Calculated properties

Gd2Th2UO10 (space group R-3m)
functional: r2SCAN meta-GGA
net magnetization: 0.00 Bohr magnetons per atom

hexagonal La₃Y₃IrGa₂ intermetallic (space group P-62m)
functional: DFT (PBEsol)
net magnetization: 0.00 Bohr magnetons per atom